{"compound": "elementary step *Al(N(CH3)2) → *Al + *N(CH3)2 over Mo(111)", "method": "RPBE//rev-vdW-DF2", "remark": "this method puts whole depositions too far uphill", "energy change of the surface reaction, each species adsorbed on its own [eV]": 0.16}
{"compound": "amorphous SiO2 with 4.1 OH per nm²", "system": "reaction O-H* + Mo(cht)(CO)3 → O-Mo(CO)3(cht·H)* (Mo(cht)(CO)3 = tricarbonyl(cycloheptatriene)molybdenum) at a full inhibitor layer of (dimethylamino)trimethylsilane (bound by SiMe3(NMe2) + H* → SiC3H9* + C2H7N; 2.8 per nm²), less one molecule per cell,, 1.45 nm² cell", "method": "r²SCAN+rVV10", "remark": "not checked against measurements; one patch of a glass that a learned potential made; the slab has a lower form", "reaction energy from the separated reactants to the adsorbed products [eV]": -0.28}
{"compound": "O transfer from adsorbed cyclo[CH(O)CH2CH2CHCHCH] to the Ru(0001) surface to form adsorbed chd", "system": "chd: 1,3-cyclohexadiene", "method": "RPBE//rev-vdW-DF2", "remark": "not checked against measurements", "energy change of the surface reaction, each species adsorbed on its own [eV]": -0.69}